DFT results

## Mn₂NbV₃ (space group P4/mmm, no. 123)
SevenNet-l3i5 (machine-learned potential) results
formation energy per atom: -0.1 eV per atom

## V₂ScB₆ (space group P6₃/mmc, no. 194)
HSEsol results
density of states within about 0.4 eV of the Fermi energy: 0.214 states/eV per atom

## Zn₂CdSTe₂ (space group C222, no. 21), (001) in-plane biaxial strain of +2%
MACE-MPA-0 (machine-learned potential) results
strain energy per atom: 3.684 meV/atom
average in-plane normal stress (+ tensile, − compressive): 1.149 GPa

## FeMnV₂Ta₄ (space group P4/mmm, no. 123)
SevenNet-0 (machine-learned potential) results
minimum optical phonon frequency ω_min at the Γ point (imaginary modes negative): 22.94 cm⁻¹